Crystal; Space group; Theory; Co–Sn nearest-neighbor distance [Å]; Pd–Sn nearest-neighbor distance [Å]
tetragonal CoPdSn₄; No. 123; r2SCAN meta-GGA; 2.69; 2.78